Calculated properties

compound, symmetry, case, method, result
Ge2Sn5Si, Cmm2, under biaxial strain of -1.5% in the (001) plane, r²SCAN, softest optical mode frequency at q = 0 (negative if unstable) 43.22 cm⁻¹
SrCaSF2, I4mm, 1 + 1 superlattice, r²SCAN, m_e* 0.77 m_e
ScTaO4, P2/c, on the lattice of ScBiO4, r2SCAN0, calculated band gap 6.5 eV
barium metaniobate, Pbam, -, PET-OMat-S+D3(BJ) (machine-learned potential), softest optical mode frequency at q = 0 (negative if unstable) 54.82 cm⁻¹
Zr6CSb, R-3, -, MACE-MPA-0 (machine-learned potential), volume per atom 21 Å³/atom
Al4NAs2P, R3m, -, HSE, volume per atom 19 Å³/atom
B4As3P, P-43m, -, r²SCAN, m_e* 0.30 m_e
Mg4RhNi, I422, -, PET-OMat-S (machine-learned potential), volume per atom 18 Å³/atom